monoclinic cobalt diantimonide, +2.4% uniaxial strain along [100] by PBEsol → longest distance from Co to its first shell of neighbours 2.587 Å, mean transverse strain -0.639 %
NbMoRuCo (Pmmm), +2.4% biaxial strain in the (001) plane by PBE → longest distance from Co to its first shell of neighbours 2.769 Å, strain normal to the (001) plane -3.627 %